Calculated properties

Task: estimate the r²SCAN result for HgGaSbTe (R3m, rhombohedral).
Answer: bulk modulus 46 GPa

Q: What does r2SCAN+rVV10 give for Ta3GeN (Cmcm)?
A: The bulk modulus is 255 GPa.

Q: What does r²SCAN give for TaFeSi2 (Immm, orthorhombic)?
A: The bulk modulus is 208 GPa.

Q: What does r²SCAN give for Ti4RuAg (P4/mmm, tetragonal)?
A: The bulk modulus is 141 GPa.